Simulation summary

transition-state theory on r²SCAN+rVV10 gives MoCl5 adsorbed on a full inhibitor layer of phenylphosphonic acid (bound by PhPO3H2 → PC6H6O3* + ½ H2; 2.0 per nm²) on clean W(110) surface (surface cell area 1.48 nm²) (remark: not checked against measurements; the adsorbed precursor is ionized, so this holds only at about one per cell; with estimated vibrations) an Arrhenius activation energy of molecular desorption at 400 °C of 2.61 eV, a log10(A_des / s⁻¹) for molecular desorption at 400 °C of 16.8, a log10 k_des (k_des in s⁻¹) for desorption of the intact molecule at 250 °C of -8.3, a log10 k_des (k_des in s⁻¹) for desorption of the intact molecule at 400 °C of -2.7 and a log10 k_des (k_des in s⁻¹) for desorption of the intact molecule at 550 °C of 0.9.

optB88-vdW//r²SCAN+rVV10 gives Mo(CO)6 adsorbed on a full inhibitor layer of (dimethylamino)dimethyl(octyl)silane (bound by SiMe2(nOct)(NMe2) → SiC12H28N* + ½ H2; 1.1 per nm²), less one molecule per cell, on bare (100) face of TiN (surface cell area 1.78 nm²) (remark: not checked against measurements; its electronic state is in doubt) a molecular adsorption energy (negative if bound) of -1.60 eV.

r²SCAN+rVV10 gives the reaction O-[C3H9Si]* + Si(OH)(OtBu)3 → O-Si(OtBu)3* + [C3H9Si]OH (Si(OH)(OtBu)3 = tris(tert-butoxy)(hydroxy)silane) at a full inhibitor layer of (dimethylamino)trimethylsilane (bound by SiMe3(NMe2) + H* → SiC3H9* + C2H7N; 0.7 per nm²) on methylated amorphous SiO2 with 2.8 × 10¹⁴ Si-CH3/cm² and 1.4 × 10¹⁴ OH/cm² (SiOCH model) (surface cell area 1.45 nm²) (remark: not checked against measurements; one patch of a glass that a learned potential made; the slab may have a lower form) an energy of the adsorbed products relative to the separated reactants of -0.81 eV and an E(separated products) − E(separated reactants) of -0.27 eV.

transition-state theory on r²SCAN+rVV10 gives the reaction HfCp(NMe2)3 → C11H22HfN3* + H* (by C-H scission; HfCp(NMe2)3 = (cyclopentadienyl)tris(dimethylamido)hafnium) at a full inhibitor layer of 1-octanethiol (bound by OctSH → C8H17S* + ½ H2; 5.7 per nm²), less one molecule per cell, on bare Ru(0001) (1.57 nm² cell, gas at 10 Pa) (remark: not checked against measurements; from a constrained structure, not a true saddle; the inhibitors move aside, over an unknown barrier; the reference layer relaxed to a lower form; with estimated vibrations) an Arrhenius activation energy Ea with the adsorbed state as initial state, T = 250 °C of 3.44 eV, a log10 of the pre-exponential factor for the reaction from the adsorbed state in s⁻¹ at 250 °C of 8.4, a common logarithm of the forward reaction rate coefficient (per second, from the adsorbed state) at 250 °C of -24.7 and a base-10 logarithm of the reactive sticking coefficient, 250 °C of -39.2.

transition-state theory on r²SCAN+rVV10 gives the reaction HfCp(NMe2)3 → C11H22HfN3* + H* (by C-H scission; HfCp(NMe2)3 = (cyclopentadienyl)tris(dimethylamido)hafnium) on bare Cu(100) (1.01 nm² cell, gas at 10 Pa) (remark: this method missed its lab check on sticking probabilities; assumes that the H is carried off; crowded by its periodic images; the adsorbed molecule has a nearly broken bond) a log₁₀ of the net reaction rate per surface site (s⁻¹) at 150 °C, side reactions ignored of -2.8, a log₁₀ of the net reaction rate per surface site (s⁻¹) at 250 °C, side reactions ignored of -0.3, a log₁₀ of the net reaction rate per surface site (s⁻¹) at 350 °C, side reactions ignored of 1.1 and a log₁₀ of the net reaction rate per surface site (s⁻¹) at 450 °C, side reactions ignored of 0.5.

transition-state theory on ωB97M-V//r²SCAN+rVV10 gives the reaction O-H* + HfCl4 → O-HfCl3* + HCl at a full inhibitor layer of pinacolborane (bound by HBpin + H* → BC6H12O2* + H2; 3.3 per nm²) on amorphous HfO2 with 6.7 OH per nm² (1.19 nm² cell, gas at 10 Pa) (remark: not checked against measurements; from a constrained structure, not a true saddle; one patch of a glass that a learned potential made; the true top may be higher; with estimated vibrations) a common logarithm of the forward reaction rate coefficient (per second, from the adsorbed state) at 250 °C of -4.0.

transition-state theory on HSE06-D3(BJ)//r²SCAN+rVV10 predicts that the reaction Ru(tmm)(CO)3 → Ru(tmm)(CO)2* + CO (Ru(tmm)(CO)3 = tricarbonyl(trimethylenemethane)ruthenium) at a full inhibitor layer of bis(dimethylamino)dimethylsilane (bound by SiMe2(NMe2)2 + H* → SiC4H12N* + C2H7N; 2.0 per nm²) on a-MoO3 with 4.1 OH/nm² (Mo native oxide model) (supercell area 1.46 nm², p_gas = 10 Pa) (remark: not checked against measurements; a structure isn't fully relaxed; from a constrained structure, not a true saddle; one patch of a glass that a learned potential made; with estimated vibrations) has a common logarithm of the forward reaction rate coefficient (per second, from the adsorbed state) at 250 °C of -6.6.

r²SCAN+rVV10 predicts that (1-ethyl-1,4-cyclohexadiene)(ethylbenzene)ruthenium adsorbed on amorphous InGaZnO4 with 6.9 OH per nm² (1.16 nm² cell) (remark: not checked against measurements; crowded by its periodic images; one patch of a glass that a learned potential made; the slab has a lower form) has a molecular adsorption energy (negative if bound) of -1.26 eV.

transition-state theory on rev-vdW-DF2//r²SCAN+rVV10 predicts that the reaction O-[C3H9Si]* + InCp → O-In* + [C3H9Si]C5H5 (InCp = (cyclopentadienyl)indium) at a full inhibitor layer of (dimethylamino)trimethylsilane (bound by SiMe3(NMe2) + H* → SiC3H9* + C2H7N; 2.7 per nm²) on amorphous Al2O3 with 7.2×10¹⁴ OH/cm² (supercell area 1.11 nm², p_gas = 10 Pa) (remark: not checked against measurements; an unconfirmed saddle; one patch of a glass that a learned potential made; the slab has a lower form; with estimated vibrations) has a common logarithm of the forward reaction rate coefficient (per second, from the adsorbed state) at 250 °C of -9.8.